First-principles data

Formula & Symmetry & Theory & Remark & net spin moment [μ_B/atom] \\
\hline
TbNiIn & No. 189 & DFT-PBE & 4f moments left out & 0.00 \\
Ag$_{3}$HgF$_{3}$ & No. 160 & DFT-HSE06 & - & 0.00 \\
PbHfBr$_{6}$ & No. 163 & r²SCAN+rVV10 & - & 0.00 \\
LiMn6Bi6 & P-62m & DFT-r2SCAN & - & 1.85 \\
Fe$_{3}$Ir$_{4}$Al & No. 164 & DFT-r2SCAN & - & 0.20 \\
ordered NbI$_{2.5}$Br$_{1.5}$ & No. 1 & r²SCAN+rVV10 & - & 0.00 \\
anyuiite (AuPb$_{2}$) & - & DFT-PBE & - & 0.00 \\
SrNi4Sn2 & I4/mcm & DFT-r2SCAN & - & 0.00 \\